* SnSi5 (P3m1, no. 156): r2SCAN elastic stiffness coefficient c33 180.5 GPa, elastic stiffness coefficient c44 50.81 GPa, νH 0.220, Vickers hardness HV from an empirical formula 8.600 GPa, vL (polycrystal) 7.031 km/s, S-wave velocity of the polycrystalline material 4.214 km/s